Simulation summary

## ScIn2GaN4 in Cmmm
HSE results
computed band gap: 1.47 eV